DFT results

| Crystal | Space group | System | Functional | Remark | Result |
|---|---|---|---|---|---|
| NbWO4 | No. 113 | - | LAK | doubtful: it includes the strain energy of another functional's geometry | heat of formation -2.4 eV/atom |
| Hf2ZrS4Te2 | No. 12 | sheet, 1-layer-thick film | PBE+D3(BJ) | - | average electron effective mass 0.38 m0 |
| Cd4S3Se | No. 8 | - | PET-MAD-S 1.6+D3(BJ) (machine-learned potential) | - | atomic volume 26 Å^3/atom |
| SnGeSSe | No. 6 | sheet, 2L | HSE06 | doubtful | ionisation energy 4.6 eV |